{"compound": "L10 NiFe(101) surface", "space_group": "P4/mmm, No. 123", "system": "slab thickness = 10.1 Å", "method": "DFT-PBE", "mean density of states in a window of roughly ±0.2 eV centred on EF [states/eV per atom]": 0.869, "spin polarisation in the vicinity of the Fermi level [%]": -57.90, "largest atomic spin magnetic moment [Bohr magnetons]": 2.749}
{"compound": "2H-WTe2", "space_group": "P63/mmc", "system": "sheet, 2 layers", "experiment": "WTe2 (1T', 6-layer polytype): band gap 0.06 eV (quantum spin Hall monolayer on bilayer graphene/6H-SiC, scanning tunneling spectroscopy)", "method": "r2SCAN+rVV10", "theoretical VBM–CBM gap [eV]": 1.14}